DFT results

Ni2RhTe4 (space group P-1) / r2SCAN meta-GGA / imaginary dielectric function ε2 (interband only) at 3 eV 11 / imaginary dielectric function ε2 (interband only) at 5 eV 6.7
MoNb4Ti (space group P-3m1) / r2SCAN meta-GGA / optical reflectivity R at 450 nm 56 % / optical reflectivity R at 550 nm 56 % / optical reflectivity R at 633 nm 57 % / optical reflectivity R at 650 nm 58 %